First-principles data

compound	space group	case	functional	remark	formation energy from the elements [eV per atom]
SrZn2F6	C2/m, No. 12	-	BEEF-vdW	doubtful: it includes the strain energy of another functional's geometry	-2.95
HgRhF6	R-3, No. 148	-	r2SCAN+rVV10	-	-1.70
CaGd2NiO5	Immm, No. 71	-	GGA-PBEsol	-	-2.68
EuIn2	Imma, No. 74	-	MACE-MPA-0 (machine-learned potential)	-	-0.48
La4Zn3	R-3, No. 148	-	GGA-PBEsol	-	-0.20
LiAg2SbSe4	I-4, No. 82	-	r²SCAN	-	-0.41
Ti2SiBiTe2	P-4m2, No. 115	-	LDA	-	-0.38
Mn2FeZnC	P4/mmm, No. 123	-	GGA-PBEsol	-	-0.05
Sc8B2N2Se3S	C2/m, No. 12	-	GGA-PBEsol	-	-1.45
RhCo5Ir3	Imm2	-	GGA-PBEsol	doubtful	0.04
Pt5NiGe3	Amm2	-	MS-PBEl	doubtful: it includes the strain energy of another functional's geometry	-0.40
TiTa3CN3	P3m1, No. 156	-	r²SCAN	-	-1.11
Zr3Fe2Cu	P4/mmm	-	SevenNet-l3i5 (machine-learned potential)	-	-0.20
PbHgSn2SeS3	Cm, No. 8	-	PET-OMat-S (machine-learned potential)	-	-0.35
Ru5NiAl6	Cmmm, No. 65	-	GGA-PBEsol	-	-0.67
Pt5S	C2/m	-	WC	-	0.06
W3VS7Te	P3m1, No. 156	spins ferromagnetic	TM	doubtful: it includes the strain energy of another functional's geometry	-0.85
NbNiSi	Imm2	-	r²SCAN	-	-0.69
CuZr	Pm-3m	-	AM05	doubtful: it includes the strain energy of another functional's geometry	-0.11
C2H4N2S2	P21/c	-	r2SCAN+D3(BJ)	-	0.00
Zn2TlAlCl4	Cm	-	r²SCAN	-	-0.97
Rb2ZnPo2	Ibam, No. 72	-	PET-MAD-S 1.6 (machine-learned potential)	-	-0.89
Sr2ZrNi3Sb4	P-4m2, No. 115	-	GGA-PBEsol	-	-0.59
W2VO6	P42/mnm, No. 136	-	GGA-PBEsol	doubtful	-2.15
FeNi4	I4/m, No. 87	-	r²SCAN	-	-0.06
PbSi4O9	P-6c2, No. 188	-	r²SCAN	-	-2.78
C2H8IN	C2/m	-	r2SCAN+D3(BJ)	-	-0.33
Ta3Mo5	R32, No. 155	-	GGA-PBEsol	-	0.01
Sr2VInAl2S8	P-42m	-	HSE	-	-1.49
SnSi3Bi4S4	P1, No. 1	-	rev-vdW-DF2	-	-0.21
ZnPb3S4	R-3m	-	r²SCAN	-	-0.61
4H-NbSe2	P-6m2, No. 187	-	MACE-MPA-0 (machine-learned potential)	doubtful: it includes the strain energy of another functional's geometry	-0.86